First-principles data

HSE06 on r2SCAN geometries predicts that an In atom (bonded to 5 O; 2.62 Å from the defect) at interstitial H (charge +1; as a hydroxyl; nearest metals In at 2.6 Å, In at 2.6 Å, Ga at 2.8 Å, Zn at 3.1 Å and In at 3.1 Å) in underdense amorphous InGaZnO4 of density 5.53 g/cm³ (remark: such values missed their lab check, which had only other elements; a learned potential made the glass; includes a lasting rearrangement of the glass) has a C_Q(¹¹⁵In) of 300 MHz.